{"formula": "amorphous SiO₂ with 4.1 OH per 100 Å² of surface", "case": "reaction O-H* + WCl5 → O-WCl4* + HCl at a full inhibitor layer of acetic acid (bound by AcOH + OH* → C2H3O2* + H2O; 3.4 per nm²), surface cell area 1.45 nm², p = 10 Pa", "xc": "transition-state theory on r²SCAN+rVV10", "remark": "not checked against measurements; one patch of a glass that a learned potential made; the slab has a lower form; with estimated vibrations", "log10 of the site-normalized net reaction rate in s⁻¹ at 250 °C, with competing channels neglected": -13.6, "log10 of the site-normalized net reaction rate in s⁻¹ at 400 °C, with competing channels neglected": -10.6, "log10 of the site-normalized net reaction rate in s⁻¹ at 550 °C, with competing channels neglected": -8.7}
{"formula": "a-Si₃N₄ with 4.3 NH₂/nm² and 4.3 NH/nm²", "case": "reaction N-[C3H7Cl2Si]* + HfCp(NMe2)3 → N-Hf(C5H5)(NMe2)2* + [C3H7Cl2Si]NMe2 (HfCp(NMe2)3 = (cyclopentadienyl)tris(dimethylamido)hafnium) at a full inhibitor layer of trichloro(propyl)silane (bound by Si(nPr)Cl3 + H* → SiC3H7Cl2* + HCl; 2.6 per nm²), surface cell area 1.16 nm², p = 10 Pa", "xc": "transition-state theory on r²SCAN+rVV10", "remark": "not checked against measurements; from a constrained structure, not a true saddle; its edge-sharing tetrahedra may be unusually reactive; one patch of a glass that a learned potential made; the final products' energy is unknown; the slab has a lower form; with estimated vibrations", "log10 of the site-normalized net reaction rate in s⁻¹ at 150 °C, with competing channels neglected": -81.8, "log10 of the site-normalized net reaction rate in s⁻¹ at 250 °C, with competing channels neglected": -67.0, "log10 of the site-normalized net reaction rate in s⁻¹ at 350 °C, with competing channels neglected": -56.9}
{"formula": "amorphous HfO₂ with 6.7 OH per 100 Å² of surface", "case": "reaction O-H* + AlMe2(OiPr) → O-AlMe(OiPr)* + CH4 (AlMe2(OiPr) = isopropoxodimethylaluminium), surface cell area 1.19 nm², p = 10 Pa", "xc": "transition-state theory on r²SCAN+rVV10", "remark": "this method missed its lab check on sticking probabilities; includes a rearrangement of the surface; one patch of a glass that a learned potential made; with estimated vibrations", "log10 of the site-normalized net reaction rate in s⁻¹ at 150 °C, with competing channels neglected": 3.1, "log10 of the site-normalized net reaction rate in s⁻¹ at 250 °C, with competing channels neglected": 4.2, "log10 of the site-normalized net reaction rate in s⁻¹ at 350 °C, with competing channels neglected": 4.3, "log10 of the site-normalized net reaction rate in s⁻¹ at 450 °C, with competing channels neglected": 4.3}
{"formula": "amorphous Al₂O₃ with 7.2 OH per 100 Å² of surface", "case": "reaction OH* + BuNH2 → C4H10N* + H2O (BuNH2 = butylamine), surface cell area 1.11 nm², p = 10 Pa", "xc": "transition-state theory on HSE06-D3(BJ)//r²SCAN+rVV10", "remark": "r2SCAN+rVV10 missed its lab check on sticking probabilities; one patch of a glass that a learned potential made; the slab has a lower form", "log10 of the site-normalized net reaction rate in s⁻¹ at 150 °C, with competing channels neglected": -6.0, "log10 of the site-normalized net reaction rate in s⁻¹ at 250 °C, with competing channels neglected": -2.2, "log10 of the site-normalized net reaction rate in s⁻¹ at 350 °C, with competing channels neglected": -1.1, "log10 of the site-normalized net reaction rate in s⁻¹ at 450 °C, with competing channels neglected": -1.1}
{"formula": "clean (0001) surface of ruthenium", "case": "reaction MoO2Br2 → MoOBr2* + O*, surface cell area 1.01 nm², p = 10 Pa", "xc": "transition-state theory on optB88-vdW//r²SCAN+rVV10", "remark": "r2SCAN+rVV10 missed its lab check on sticking probabilities; a higher saddle may lie on the way; a lower path may exist; a structure isn't fully relaxed; other bonds change too; the adsorbed molecule has a nearly broken bond; the product can fall back, so it assumes a further step that takes 1 s; with estimated vibrations", "log10 of the site-normalized net reaction rate in s⁻¹ at 150 °C, with competing channels neglected": -3.7, "log10 of the site-normalized net reaction rate in s⁻¹ at 250 °C, with competing channels neglected": -2.4, "log10 of the site-normalized net reaction rate in s⁻¹ at 350 °C, with competing channels neglected": -1.9, "log10 of the site-normalized net reaction rate in s⁻¹ at 450 °C, with competing channels neglected": -1.6}
{"formula": "amorphous Ta₂O₅ with 4.7 OH per 100 Å² of surface", "case": "reaction HfCp(OMe)3 → Hf(C5H5)(OMe)2* + OMe* (HfCp(OMe)3 = (cyclopentadienyl)trimethoxohafnium), surface cell area 1.27 nm², p = 10 Pa", "xc": "transition-state theory on optB88-vdW//r²SCAN+rVV10", "remark": "r2SCAN+rVV10 missed its lab check on sticking probabilities; crowded by its periodic images; includes a rearrangement of the surface; one patch of a glass that a learned potential made; the product can fall back, so it assumes a further step that takes 1 s; the saddle may be that of another motion; the slab has a lower form; with estimated vibrations", "log10 of the site-normalized net reaction rate in s⁻¹ at 150 °C, with competing channels neglected": 2.5, "log10 of the site-normalized net reaction rate in s⁻¹ at 250 °C, with competing channels neglected": 1.3, "log10 of the site-normalized net reaction rate in s⁻¹ at 350 °C, with competing channels neglected": -2.0, "log10 of the site-normalized net reaction rate in s⁻¹ at 450 °C, with competing channels neglected": -4.4}
{"formula": "bare TiN(100) surface", "case": "reaction Mo(cht)(CO)3 → MoC10H8O3* (in which its C bonds to the surface's N; Mo(cht)(CO)3 = tricarbonyl(cycloheptatriene)molybdenum), surface cell area 1.16 nm², p = 10 Pa", "xc": "transition-state theory on r²SCAN+rVV10", "remark": "this method missed its lab check on sticking probabilities; the adsorbed molecule has a nearly broken bond; the product can fall back, so it assumes a further step that takes 1 s; with estimated vibrations", "log10 of the site-normalized net reaction rate in s⁻¹ at 150 °C, with competing channels neglected": -7.1, "log10 of the site-normalized net reaction rate in s⁻¹ at 250 °C, with competing channels neglected": -5.7, "log10 of the site-normalized net reaction rate in s⁻¹ at 350 °C, with competing channels neglected": -4.7, "log10 of the site-normalized net reaction rate in s⁻¹ at 450 °C, with competing channels neglected": -4.1}
{"formula": "clean (111) surface of copper", "case": "reaction HfCp(NMe2)3 → Hf(C5H5)(NMe2)2* + NMe2* (HfCp(NMe2)3 = (cyclopentadienyl)tris(dimethylamido)hafnium) at a full inhibitor layer of 1-hexyne (bound by BuCCH → C6H9* + ½ H2; 6.1 per nm²), surface cell area 1.48 nm², p = 10 Pa", "xc": "transition-state theory on r²SCAN+rVV10", "remark": "not checked against measurements; a surface atom is drawn up, over an unknown barrier; from a constrained structure, not a true saddle; its electronic state is in doubt; the final products' energy is unknown; with estimated vibrations", "log10 of the site-normalized net reaction rate in s⁻¹ at 150 °C, with competing channels neglected": -54.0, "log10 of the site-normalized net reaction rate in s⁻¹ at 250 °C, with competing channels neglected": -44.8, "log10 of the site-normalized net reaction rate in s⁻¹ at 350 °C, with competing channels neglected": -38.5}
{"formula": "amorphous MoO3 with 4.1 OH per nm² (a model of molybdenum's native oxide)", "case": "reaction O-H* + Hf(OtBu)4 → O-Hf(OtBu)3* + tBuOH (Hf(OtBu)4 = tetrakis(tert-butoxo)hafnium), 1.46 nm² cell, gas at 10 Pa", "xc": "transition-state theory on HSE06-D3(BJ)//r²SCAN+rVV10", "remark": "r2SCAN+rVV10 missed its lab check on sticking probabilities; a structure isn't fully relaxed; an upper limit; no saddle was found; one patch of a glass that a learned potential made; with estimated vibrations", "log10 of the site-normalized net reaction rate in s⁻¹ at 150 °C, with competing channels neglected": 4.1, "log10 of the site-normalized net reaction rate in s⁻¹ at 250 °C, with competing channels neglected": 4.0, "log10 of the site-normalized net reaction rate in s⁻¹ at 350 °C, with competing channels neglected": 4.0, "log10 of the site-normalized net reaction rate in s⁻¹ at 450 °C, with competing channels neglected": 3.9}
{"formula": "clean (110) surface of tungsten", "case": "reaction [C5H14NSi]* + Ta(NMe2)5 → NMe2* + [C5H14NSi]Ta(NMe2)4* (Ta(NMe2)5 = pentakis(dimethylamido)tantalum) at a full inhibitor layer of (dimethylamino)trimethylsilane (bound by SiMe3(NMe2) → SiC5H14N* + ½ H2; 2.0 per nm²), surface cell area 1.48 nm², p = 10 Pa", "xc": "transition-state theory on rev-vdW-DF2//r²SCAN+rVV10", "remark": "not checked against measurements; from a constrained structure, not a true saddle; the final products' energy is unknown; with estimated vibrations", "log10 of the site-normalized net reaction rate in s⁻¹ at 150 °C, with competing channels neglected": -54.3, "log10 of the site-normalized net reaction rate in s⁻¹ at 250 °C, with competing channels neglected": -45.1, "log10 of the site-normalized net reaction rate in s⁻¹ at 350 °C, with competing channels neglected": -38.8}
{"formula": "clean (110) surface of molybdenum", "case": "reaction Hf(NMe2)4 → C8H23HfN4* + H* (by C-H scission; Hf(NMe2)4 = tetrakis(dimethylamido)hafnium) at a full inhibitor layer of butanethiol (bound by BuSH → C4H9S* + ½ H2; 5.9 per nm²), less one molecule per cell,, surface cell area 1.54 nm², p = 10 Pa", "xc": "transition-state theory on rev-vdW-DF2//r²SCAN+rVV10", "remark": "not checked against measurements; a higher saddle may lie on the way; a product has no bond to the surface, and might desorb; an unconfirmed saddle; with estimated vibrations", "log10 of the site-normalized net reaction rate in s⁻¹ at 150 °C, with competing channels neglected": -31.3, "log10 of the site-normalized net reaction rate in s⁻¹ at 250 °C, with competing channels neglected": -26.5, "log10 of the site-normalized net reaction rate in s⁻¹ at 350 °C, with competing channels neglected": -23.2}